Simulation summary

With optB88-vdW//rev-vdW-DF2, we obtain for the reaction HI* + F* → HF* + I* on Rh(111) precovered with 11.9 F per nm² (1.01 nm² cell) (remark: the same calculation in rev-vdW-DF2 missed its lab check on clean surfaces' barriers; an adsorbed state may be short-lived; the path may rise further; only an estimate, as no saddle converged; the top lies below the separated reactants or products) an activation barrier with respect to the separately adsorbed reactants of -0.48 eV and a transition-state energy relative to the separately adsorbed products of 2.34 eV.

With RPBE//rev-vdW-DF2, we obtain for the reaction CH2CC(O)O* + O* → CHCC(O)O* + OH* on Ir(100) an activation barrier with respect to the separately adsorbed reactants of 1.23 eV.

Calculations on the reaction Ru(tmm)(CO)3* + O* → Ru(CH2C(CH)CH2)(CO)3* + OH* on Ru(10-15) precovered with 8.9 O per nm² (1.69 nm² cell, tmm: trimethylenemethane) with r2SCAN+rVV10//rev-vdW-DF2 (remark: the same calculation in rev-vdW-DF2 missed its lab check on clean surfaces' barriers; the layer rearranges into a higher form than its reference, and a lower one may exist; an adsorbed state may be short-lived; the layer rearranges into a lower form than its reference; the layer has a lower arrangement that the search missed; the barrier may be far too high, as the path may not begin at the reactant's lowest pose; the search may have missed a lower arrangement of the layer) yield an activation barrier with respect to the separately adsorbed reactants of 1.87 eV.

With r2SCAN+rVV10//rev-vdW-DF2, we obtain for the reaction Mo(CH2CHCH2)Cp(CO)2* + O* → MoCp(CO)2* + CH2CH(CH2)O* on Mo(110) precovered with 9.1 O per nm² (1.75 nm² cell) (remark: the same calculation in rev-vdW-DF2 missed its lab check on clean surfaces' barriers; the barrier may be too high, as the path starts above the reactants' lowest state; the layer rearranges into a higher form than its reference, and a lower one may exist; the barrier may be too low, as DFT didn't follow the whole path; DFT didn't follow the whole path) an activation barrier with respect to the separately adsorbed reactants of 2.18 eV.

Calculations on the surface step NbF5* + Si* → NbF4* + SiF* on the Si-terminated NbSi2(10-12) surface carrying 13.7 preadsorbed Si per nm² (1.53 nm² cell) with RPBE//rev-vdW-DF2 (remark: a ligand has nearly left the adsorbed molecule; the surface itself rearranges; the layer has a lower arrangement that the search missed) yield an activation barrier with respect to the separately adsorbed reactants of 0.63 eV.

With rev-vdW-DF2, we obtain for the step Al(CH3)2* + ZrBr4* → Al(CH3)2Br* + ZrBr3* on ZrAl3(110) (D0_23 structure, Al-terminated) (remark: this method missed its lab check) an activation barrier with respect to the separately adsorbed reactants of 0.62 eV.

With RPBE//rev-vdW-DF2, we obtain for the AlCl3* + NiCl2* → AlCl4* + NiCl* step on the (100) surface of NiAl with Al termination (remark: close to its periodic image, so may depend on the cell's size) an activation barrier with respect to the separately adsorbed reactants of 0.93 eV.

With r2SCAN+rVV10//rev-vdW-DF2, we obtain for TiCl4* + SiCl3* → TiCl3* + SiCl4* on Ti5Si3(0001) (Si/Ti termination) (remark: the same calculation in rev-vdW-DF2 missed its lab check; run without spin, with rev-vdW-DF2's change with spin added; the program warned about an electronic state; a much lower path may exist; only an estimate, as no saddle converged; further bonds break past the saddle) an activation barrier with respect to the separately adsorbed reactants of 2.12 eV.